Calculated properties

Formula  Space group  Method  Remark  Result
Al<sub>5</sub>CoNi  R3m, #160  PET-OMat-S (machine-learned potential)  without LO-TO splitting  top zone-centre optical mode 343 cm^-1
Al<sub>3</sub>La<sub>2</sub>LuO<sub>9</sub>  Cmmm, #65  DFT (PBE)  -  lattice parameter along the a axis 5.334 Å; lattice constant b 15.97 Å; cell length c 3.766 Å; crystal density 7.017 g cm⁻³; mean distance to the closest neighbouring atom 2.026 Å; shortest La–neighbor distance in the first coordination shell 2.628 Å